Computed values

## monoclinic Al2GaInN4 in C2/m
HSE06 results
shortest distance from N to its first shell of neighbours: 2.008 Å
longest distance from N to its first shell of neighbours: 2.232 Å

## FeCuC5N6O in I4mm, +2.4% biaxial strain in the (001) plane
HSE06 results
remark: doubtful: two programs disagree under PBEsol
shortest distance from N to its first shell of neighbours: 1.112 Å

## ScInGa$_2$N$_4$ in #10
r2SCAN results
shortest distance from N to its first shell of neighbours: 2.125 Å
longest distance from N to its first shell of neighbours: 2.286 Å

## NOCl in #14
rVV10 results
shortest distance from N to its first shell of neighbours: 1.119 Å
longest distance from N to its first shell of neighbours: 1.119 Å